First-principles data

[r2SCAN meta-GGA] CuGePSe (R3m): atomic volume = 20 Å^3/atom
[r2SCANh] HgSnP2Se6 (P-1): atomic volume = 28 Å^3/atom